Computed values

Calculations on the (11-20) face of PbGeTeO6 [P312, #149] (slab thickness = 10.2 Å) with GGA-PBEsol yield a calculated E_g^dir of 2.303 eV.

With MVS, we obtain for a slab model of the (001) surface of MgNaRbO2 (thickness: approx. 9 Å, indexing: ordered cell) a calculated E_g^dir of 2.510 eV.